(0001)-oriented Rb2Te2 surface [P-62m]; r2SCAN+rVV10; E_surf: 0.29 J/m²